GaAl4As5 [Imm2], (100) surface, 6.1 Å film
functional: HSE06@PBE
calculated direct gap E_g,dir: 1.214 eV